Computed values

formula  case  functional  remark  result
(110) surface of silicon with every outermost atom terminated by a single hydrogen atom  etch step (*Si)(*SiH)Si(OH)2 + HF(g) → (*Si)SiF(OH)2 + *SiH2 (HF breaking the Si-Si chain bond; once the site has reacted with 1 H2O), 1.25 nm² supercell  HSE06-D3(BJ)//r²SCAN+rVV10  r2SCAN+rVV10 missed its lab check on barriers  activation barrier (from the adsorbed state) 1.79 eV; transition-state energy (relative to the separated reactants) 1.26 eV; reverse barrier 1.72 eV
α-cristobalite SiO2(101) with 4.9 single silanols per nm²  reaction O-H* + Sn(OMe)4 → O-Sn(OMe)3* + MeOH (first ligand exchange), 1.63 nm² cell  rev-vdW-DF2//r²SCAN+rVV10  r2SCAN+rVV10 missed its lab check on barriers  activation barrier (from the adsorbed state) 0.36 eV; transition-state energy (relative to the separated reactants) -1.10 eV; reverse barrier (from the adsorbed products) 0.44 eV; overall barrier (largest rise from any state to a later one, desorption included) 0.69 eV
otherwise unpassivated Ge(001)-(2×1)  reaction SH* → S* + H* (decomposition of an adsorbed fragment; the group's H moves to a surface Ge atom that is bonded to its site, and its S atom bonds to a surface Ge atom that is two bonds from its site) at neighbouring atoms of two dimers in one row (Ge-SH and Ge-H), surface cell area 2.56 nm²  rev-vdW-DF2//r²SCAN+rVV10  r2SCAN+rVV10 missed its lab check on barriers; a state with two lone dangling bonds may have a lower, spin-polarized form  activation barrier 1.13 eV; reverse barrier 0.84 eV
fluorinated wurtzite ZnO(10-10), with 11.9 F per nm²  ligand transfer F* + AlF(CH3)2 → CH3* + AlF2(CH3), which hands CH3 to a top Zn atom (originally bonded to 4 F and 1 O), 1.34 nm² cell  r²SCAN+rVV10  this method missed its lab check on barriers; a higher saddle may lie on the way; the surface is metastable, as it has a lower form  activation barrier (from the adsorbed state) 0.51 eV; transition-state energy (relative to the separated reactants) -1.34 eV; reverse barrier (from the adsorbed products) 0.97 eV
β-Si3N4(0001) with 6.0 NH2 and 6.0 NH per nm²  reaction N-H* + ScCp3 → N-Sc(C5H5)2* + CpH (first ligand exchange), 1.50 nm² cell  HSE06-D3(BJ)//r²SCAN+rVV10  r2SCAN+rVV10 missed its lab check on barriers  activation barrier (from the adsorbed state) 1.61 eV; transition-state energy (relative to the separated reactants) 0.47 eV; reverse barrier (from the adsorbed products) 0.94 eV; overall barrier (largest rise from any state to a later one, desorption included) 1.61 eV
fluorine-passivated α-Al₂O₃(0001) with 15.3 fluorine atoms per nm²  ligand transfer F* + In(CH3)3 → CH3* + InF(CH3)2, which hands CH3 to a top Al atom (originally bonded to 3 O and 3 F), surface unit cell of 1.37 nm²  rev-vdW-DF2//r²SCAN+rVV10  r2SCAN+rVV10 missed its lab check on barriers  activation barrier (from the adsorbed state) 1.37 eV; transition-state energy (relative to the separated reactants) 1.01 eV; reverse barrier (from the adsorbed products) 0.76 eV; overall barrier (largest rise from any state to a later one, desorption included) 1.89 eV
Si₀.₅Ge₀.₅(100) with dimer Si sites terminated by OH and dimer Ge sites by H, in a side-to-side alternating pattern along the row  reaction O-H* + ZnEt2 → O-ZnEt* + C2H6 (first ligand exchange), surface cell area 1.22 nm²  rev-vdW-DF2//r²SCAN+rVV10  r2SCAN+rVV10 missed its lab check on barriers; one random arrangement of the alloy  activation barrier (from the adsorbed state) 0.77 eV; transition-state energy (relative to the separated reactants) 0.12 eV; reverse barrier (from the adsorbed products) 1.68 eV; overall barrier (largest rise from any state to a later one, desorption included) 0.77 eV